Calculations on Sc4Bi2PSe (space group P4/mmm) with GGA-PBEsol yield a lowest zone-center optical phonon frequency (negative if imaginary) of 44.73 cm-1.
Calculations on ZnNiCo2Sc4 (space group R-3m, no. 166) with GGA-PBEsol yield a lowest zone-center optical phonon frequency (negative if imaginary) of 100.3 cm-1.